First-principles data

We ran transition-state theory on optB88-vdW//r2SCAN+rVV10 on the reaction EtSH → C2H5S* + H* (by C-H scission; EtSH = ethanethiol) on bare Ru(0001) (1.01 nm² cell, gas at 10 Pa) (remark: r2SCAN+rVV10 missed its lab check on sticking probabilities; a lower path may exist; assumes that the H is carried off; with estimated vibrations) and found that its log10 of the net rate per site in s⁻¹, ignoring competing reactions (150 °C) is 4.4, its log10 of the net rate per site in s⁻¹, ignoring competing reactions (250 °C) is 4.5, its log10 of the net rate per site in s⁻¹, ignoring competing reactions (350 °C) is 4.4 and its log10 of the net rate per site in s⁻¹, ignoring competing reactions (450 °C) is 4.4. We ran transition-state theory on optB88-vdW//r2SCAN+rVV10 on the reaction MoOCl3* + H2 → MoHOCl2* + HCl on CH3-terminated a-SiO2 (a proxy for SiOCH, with Si-CH3 and OH coverages of 2.8 and 1.4 nm⁻², respectively) holding the species formed in O-H* + MoOCl4 → O-MoOCl3* + HCl (surface cell area 1.45 nm², p = 10 Pa) (remark: not checked against measurements; one patch of a glass that a learned potential made; the reference surface relaxed to a lower form; the slab may have a lower form) and found that its log10 of the net rate per site in s⁻¹, ignoring competing reactions (150 °C) is -12.0, its log10 of the net rate per site in s⁻¹, ignoring competing reactions (250 °C) is -9.3, its log10 of the net rate per site in s⁻¹, ignoring competing reactions (350 °C) is -7.4 and its log10 of the net rate per site in s⁻¹, ignoring competing reactions (450 °C) is -6.0. When the reaction N-H* + Hf(MeCp)2Me(OMe) → N-Hf(MeCp)2Me* + MeOH (Hf(MeCp)2Me(OMe) = methoxo(methyl)bis(methylcyclopentadienyl)hafnium) at a full inhibitor layer of butanal (bound by butanal → C4H8O*; 0.9 per nm²) on a-Si3N4 with 4.3 NH2/nm² and 4.3 NH/nm² (surface cell area 1.16 nm², p = 10 Pa) is calculated with transition-state theory on r2SCAN+rVV10 (remark: not checked against measurements; its edge-sharing tetrahedra may be unusually reactive; one patch of a glass that a learned potential made; the slab has a lower form; with estimated vibrations), the log10 of the net rate per site in s⁻¹, ignoring competing reactions (150 °C) is -6.2, the log10 of the net rate per site in s⁻¹, ignoring competing reactions (250 °C) is -5.9 and the log10 of the net rate per site in s⁻¹, ignoring competing reactions (350 °C) is -5.6. We ran transition-state theory on optB88-vdW//r2SCAN+rVV10 on the reaction SiH(NMe2)3 → Si(NMe2)3* + H* (SiH(NMe2)3 = tris(dimethylamino)silane) at a full inhibitor layer of aniline (bound by aniline → C6H6N* + ½ H2; 2.0 per nm²) on clean tungsten (110) surface (surface cell area 1.48 nm², p = 10 Pa) (remark: not checked against measurements; assumes that the H is carried off; its electronic state is in doubt; with estimated vibrations) and found that its log10 of the net rate per site in s⁻¹, ignoring competing reactions (150 °C) is -0.5, its log10 of the net rate per site in s⁻¹, ignoring competing reactions (250 °C) is -1.2 and its log10 of the net rate per site in s⁻¹, ignoring competing reactions (350 °C) is -1.6. When the reaction Si-H* + SiHCl3 → Si-Cl* + SiH2Cl2 on H/Si0.5Ge0.5(100)-(2×1) (two H per dimer, one on each atom) (surface cell area 1.22 nm², p = 10 Pa) is calculated with transition-state theory on optB88-vdW//r2SCAN+rVV10 (remark: r2SCAN+rVV10 missed its lab check on sticking probabilities; one random arrangement of the alloy; with estimated vibrations), the log10 of the net rate per site in s⁻¹, ignoring competing reactions (150 °C) is -13.1, the log10 of the net rate per site in s⁻¹, ignoring competing reactions (250 °C) is -10.6, the log10 of the net rate per site in s⁻¹, ignoring competing reactions (350 °C) is -8.8 and the log10 of the net rate per site in s⁻¹, ignoring competing reactions (450 °C) is -7.6. We ran transition-state theory on r2SCAN+rVV10 on the reaction Si-H* + SiHCl3 → Si-SiHCl2* + HCl on H/Si(100)-(2×1) at one H per dimer atom (surface cell area 1.18 nm², p = 10 Pa) (remark: this method missed its lab check on sticking probabilities; with estimated vibrations) and found that its log10 of the net rate per site in s⁻¹, ignoring competing reactions (150 °C) is -19.3, its log10 of the net rate per site in s⁻¹, ignoring competing reactions (250 °C) is -15.5, its log10 of the net rate per site in s⁻¹, ignoring competing reactions (350 °C) is -12.9 and its log10 of the net rate per site in s⁻¹, ignoring competing reactions (450 °C) is -11.0. We ran transition-state theory on optB88-vdW//r2SCAN+rVV10 on the reaction [C6H6N]* + Ru(EtCp)2 → EtCp* + [C6H6N]Ru(EtCp) (Ru(EtCp)2 = bis(ethylcyclopentadienyl)ruthenium) at a full inhibitor layer of aniline (bound by aniline → C6H6N* + ½ H2; 4.5 per nm²) on TiN (100), bare (surface cell area 1.78 nm², p = 10 Pa) (remark: not checked against measurements; from a constrained structure, not a true saddle; the final products' energy is unknown; with estimated vibrations) and found that its log10 of the net rate per site in s⁻¹, ignoring competing reactions (150 °C) is -74.7, its log10 of the net rate per site in s⁻¹, ignoring competing reactions (250 °C) is -60.6 and its log10 of the net rate per site in s⁻¹, ignoring competing reactions (350 °C) is -51.0. When the reaction [C5H7O2]* + Hf(MeCp)2Me(OMe) → Me* + [C5H7O2]Hf(MeCp)2(OMe)* (Hf(MeCp)2Me(OMe) = methoxo(methyl)bis(methylcyclopentadienyl)hafnium) at a full inhibitor layer of acetylacetone (enol) (bound by Hacac + OH* → C5H7O2* + H2O; 3.3 per nm²), less one molecule per cell, on OH-terminated amorphous HfO2 (6.7 OH nm⁻²) (surface cell area 1.19 nm², p = 10 Pa) is calculated with transition-state theory on r2SCAN+rVV10 (remark: not checked against measurements; a product has no bond to the surface, and might desorb; one patch of a glass that a learned potential made; the product can fall back, so it assumes a further step that takes 1 s; with estimated vibrations), the log10 of the net rate per site in s⁻¹, ignoring competing reactions (150 °C) is -23.6, the log10 of the net rate per site in s⁻¹, ignoring competing reactions (250 °C) is -21.3 and the log10 of the net rate per site in s⁻¹, ignoring competing reactions (350 °C) is -20.7. We ran transition-state theory on HSE06-D3(BJ)//r2SCAN+rVV10 on the reaction OH* + OctSH → C8H17S* + H2O (OctSH = 1-octanethiol) on OH-terminated amorphous Al2O3 (7.2 OH nm⁻²) (surface cell area 2.22 nm², p = 10 Pa) (remark: r2SCAN+rVV10 missed its lab check on sticking probabilities; a lower path may exist; one patch of a glass that a learned potential made; the slab has a lower form) and found that its log10 of the net rate per site in s⁻¹, ignoring competing reactions (150 °C) is -0.7, its log10 of the net rate per site in s⁻¹, ignoring competing reactions (250 °C) is -0.8, its log10 of the net rate per site in s⁻¹, ignoring competing reactions (350 °C) is -1.2 and its log10 of the net rate per site in s⁻¹, ignoring competing reactions (450 °C) is -1.5. We ran transition-state theory on optB88-vdW//r2SCAN+rVV10 on the reaction Mo(CO)5* + H2 → Mo(CO)5(H2) (which leaves the surface) on amorphous WO3 with 4.1 OH per nm² (a model of tungsten's native oxide), carrying the product of Mo(CO)6 → Mo(CO)5* + CO (surface cell area 1.46 nm², p = 10 Pa) (remark: not checked against measurements; one patch of a glass that a learned potential made; the precursor's own reaction is doubtful) and found that its log10 of the net rate per site in s⁻¹, ignoring competing reactions (150 °C) is -2.4, its log10 of the net rate per site in s⁻¹, ignoring competing reactions (250 °C) is -1.2, its log10 of the net rate per site in s⁻¹, ignoring competing reactions (350 °C) is -0.4 and its log10 of the net rate per site in s⁻¹, ignoring competing reactions (450 °C) is 0.2. When the reaction MoOCl4 → MoOCl3* + Cl* at a full inhibitor layer of butanethiol (bound by BuSH → C4H9S* + ½ H2; 5.9 per nm²), less one molecule per cell, on clean molybdenum (110) surface (surface cell area 1.54 nm², p = 10 Pa) is calculated with transition-state theory on r2SCAN+rVV10 (remark: not checked against measurements; an unconfirmed saddle; the inhibitors move aside, over an unknown barrier; the product can fall back, so it assumes a further step that takes 1 s; with estimated vibrations), the log10 of the net rate per site in s⁻¹, ignoring competing reactions (250 °C) is -0.8, the log10 of the net rate per site in s⁻¹, ignoring competing reactions (400 °C) is -0.6 and the log10 of the net rate per site in s⁻¹, ignoring competing reactions (550 °C) is -0.5. We ran transition-state theory on optB88-vdW//r2SCAN+rVV10 on the reaction [CH3S]* + Hf(NMe2)4 → NMe2* + [CH3S]Hf(NMe2)3 (Hf(NMe2)4 = tetrakis(dimethylamido)hafnium) at a full inhibitor layer of methanethiol (bound by MeSH → CH3S* + ½ H2; 6.1 per nm²), less one molecule per cell, on bare Cu(111) (1.48 nm² cell, gas at 10 Pa) (remark: not checked against measurements; with estimated vibrations) and found that its log10 of the net rate per site in s⁻¹, ignoring competing reactions (150 °C) is -9.1, its log10 of the net rate per site in s⁻¹, ignoring competing reactions (250 °C) is -7.0 and its log10 of the net rate per site in s⁻¹, ignoring competing reactions (350 °C) is -6.3.